compound  symmetry  case  functional  remark  electron effective mass [electron masses]
trigonal NaLiV2S4  P-3m1  in the unit cell of NaLiTa2S4  r2SCAN+D3(BJ)  doubtful: the gap is so narrow that the bands may be inverted  0.85
tetragonal ZnBe4S2Se3  I-4m2  -  DFT-PBEsol  doubtful  0.38